First-principles data

gas-phase reaction SiF(NMe2)3 → Si(NMe2)3 + F
functional: PBE0-D3(BJ)
length of the Si-F bond to the dissociating ligand before dissociation: 1.608 Å
total Wiberg-Mayer bond order to the leaving ligand: 0.62
relaxed bond force constant k_relaxed for the bond that dissociates: 464 N/m
atoms-in-molecules (AIM) charge on the leaving ligand in the reactant: -0.87 e
ΔE_elec for dissociation into unrelaxed fragments: 667 kJ/mol